Calculated properties

crystal, symmetry, theory, result
Pd3CaB, Pm-3m, DFT-PBEsol, density of states within about 0.2 eV of the Fermi level 0.717 states/eV per atom; elastic constant C11 214.4 GPa; elastic constant C12 102.6 GPa; elastic constant C44 -4.58 GPa
OsBaF6, R-3m, DFT-r2SCAN, magnetic moment 0.25 μB per atom
PdNi2Co4Fe, Pm, EAM (force field), volume 11.7 Å³ per atom
ReW2TaS8, Cm, rev-vdW-DF2, volume 17.9 Å³ per atom